DFT results

Within HSE06, Ti2SiO6 in C2, #5 (remark: doubtful: it includes the strain energy of another functional's geometry) is found to have an energy of mixing ΔE_mix (reference states: SiO2 and TiO2, both in space group P3221) of 9.727 meV/atom.